First-principles data

an isolated neutral Be–La atom pair (zero of energy at infinitely separated atoms, lowest electronic state obtained) was studied in scalar-relativistic ωB97M-V (remark: not checked against measurements), where its E_int at R = 0.9 Å equals 78.18 eV, its E_int at R = 1 Å equals 52.87 eV, its E_int at R = 1.1 Å equals 35.50 eV, its E_int at R = 1.2 Å equals 23.57 eV, its E_int at R = 1.3 Å equals 15.56 eV and its E_int at R = 1.4 Å equals 10.33 eV.
Within ωB97X-D3(BJ), the reaction of TaBr5 with HI to form TaBr4I and HBr in the gas phase is found to have a S(products) − S(reactants) at 298 K and 1 bar of 7.6 J/(mol K) and a zero-point energy correction to the reaction enthalpy of 1.3 kJ/mol.